Computed values

[DFT-PBE] GeBiInTe4, sheet, +1.2% uniaxial strain along a shortest lattice vector: energy relative to the unstrained cell = 0.317 meV/atom, uniaxial stress, positive in tension = 0.491 N/m
[PET-OMat-S (machine-learned potential)] Si4Ta3Zr [Pm, no. 6], +3.6% shear, axes [001] and [010]: energy relative to the unstrained cell = 9.260 meV/atom, shear stress = 5.171 GPa
[SCAN] PbS2 [I4/mcm], +1% biaxial strain in the (100) plane, other dimensions held: energy relative to the unstrained cell = 1.843 meV/atom, mean in-plane stress, positive in tension = 1.256 GPa
[MEAM (force field)] CoMn2Ni [Pmmm, no. 47], biaxially strained by +2% in the (001) plane: energy relative to the unstrained cell = 7.551 meV/atom, mean in-plane stress, positive in tension = 5.167 GPa